Computed values

Ga3Al3P4As2 (P3m1), neutral missing gallium atom (site 1 of 3), 48 atoms per supercell by DFT (PBEsol) (remark: doubtful: the moment doesn't fit the electron count, so bands are partly filled on this k-mesh) -> net spin moment of the cell 0.778 μB, largest spin moment on one atom 0.225 μB
Cs2SeF2Cl4 (I4/mmm), bismuth on the selenium site, on 1 of 4 sublattice sites by r2SCAN meta-GGA -> net spin moment of the cell 1 μB, largest spin moment on one atom 0.136 μB
In3S4 (Fd-3m), nickel on the indium site (4-fold site), doped with 16.7% nickel by HSE06 hybrid DFT -> net spin moment of the cell 1.072 μB, largest spin moment on one atom 0.968 μB
MgNiO2 (Pmmm), copper on the nickel site, on 1 of 8 sublattice sites by SOGGA11 -> net spin moment of the cell 1 μB, largest spin moment on one atom 1.276 μB
double perovskite MgLa2GeO6, carbon on the oxygen site, doped with 16.7% carbon by r2SCAN meta-GGA -> net spin moment of the cell 2 μB, largest spin moment on one atom 1.054 μB
2H-BaNiO3 (P63/mmc), Mn substituting for Ni, 1 in 12 by vdW-DF2 -> net spin moment of the cell 2.999 μB, largest spin moment on one atom 2.508 μB
Pb4Se3Te (P4/mmm), Bi substituting for Te, 1 in 4 by HSE12 (remark: doubtful) -> net spin moment of the cell 0.000 μB, largest spin moment on one atom 0.000 μB
CaAg2SnS4 (I-42m), nitrogen on the sulfur site, on 1 of 16 sublattice sites by r2SCAN meta-GGA -> net spin moment of the cell 1 μB, largest spin moment on one atom 0.480 μB